* CaO$_6$SnTe (P312), at 300 K: r²SCAN phonon frequency below which 50% of the heat is carried 78 1/cm, phonon frequency below which 90% of the heat is carried 177 1/cm
* lanthanum oxyorthosilicate (P2$_1$/c): r²SCAN highest longitudinal-optic (LO) polar mode frequency 1024 1/cm
* HgTe (P3221): r2SCAN+SOC (remark: The undoped crystal's own electrons and holes change the coefficient by 10 μV/K or more up to 10¹⁸ per cm³ at 600 K and up to 10¹⁹ at 900 K, and the second set's often at heavier doping and lower temperature too. Those values, of which some even have their sign reversed, hang on the gap, and on giving electrons and holes the same relaxation time. r2SCAN usually makes a gap too narrow. HSE06 gives these bands a gap of 0.89 eV) σ$_a$/τ (undoped, 600 K) 0.011 ×10¹⁸ per Ω m s, σ$_a$/τ (undoped, 900 K) 0.18 ×10¹⁸ per Ω m s, intrinsic c-axis conductivity per unit relaxation time (σ$_c$/τ) at T = 600 K 0.019 ×10¹⁸ per Ω m s, intrinsic c-axis conductivity per unit relaxation time (σ$_c$/τ) at T = 900 K 0.31 ×10¹⁸ per Ω m s
* BaYAuSe2S (Cmcm): r2SCAN+rVV10 (remark: has imaginary modes; without LO-TO splitting) top zone-centre optical mode 248 1/cm
* GaNOZn (Pmc2$_1$), at 300 K: r²SCAN phonon frequency below which 50% of the heat is carried 64 1/cm, phonon frequency below which 90% of the heat is carried 164 1/cm
* N$_3$NaSi$_2$ (Cmc2$_1$), at 300 K: r²SCAN cubic anharmonic force as a percentage of the harmonic force at classical thermal displacements 12, four-phonon scattering as a percentage of all scattering of heat-carrying phonons 6, percentage of lattice thermal conductivity from wave-like tunnelling 1
* wolframite-type GaTaO4 (P2/c), at 600 K: r²SCAN median free path ℓ of the phonons that carry heat 15 nm, median v$_g$ of heat-carrying phonons 3.0 km s⁻¹, κ-weighted median phonon relaxation time 4.6 ps
* Lu$_4$O$_{12}$Zr$_3$ (P$\bar{1}$), negative charge carriers (e⁻): HSE06+SOC Seebeck coefficient S at T = 900 K and doping concentration 1e+18 cm⁻³ -734 uV/K, Seebeck coefficient S at T = 900 K and doping concentration 1e+19 cm⁻³ -536 uV/K, Seebeck coefficient S at T = 900 K and doping concentration 1e+20 cm⁻³ -339 uV/K, Seebeck coefficient S at T = 900 K and doping concentration 1e+21 cm⁻³ -150 uV/K
* H$_7$Mg$_2$Sm (P4$_1$2$_1$2): r²SCAN average on-site force constant of Sm 149 N/m, average on-site force constant of Mg 110 N/m, average on-site force constant of H 62 N/m
* palladium(II) oxychloride (I4$_1$/amd): r²SCAN computed smallest direct gap 1.23 eV
* AsGeSe (C2/m): r2SCAN+rVV10 computed electronic band gap 0.7 eV
* Sr4BiAsO (I4mm), holes: HSE06+SOC maximum PF/τ at room temperature 5.5 ×10¹⁰ W/(m K² s), maximum PF/τ at 600 K 10 ×10¹⁰ W/(m K² s), maximum PF/τ at 900 K 16 ×10¹⁰ W/(m K² s)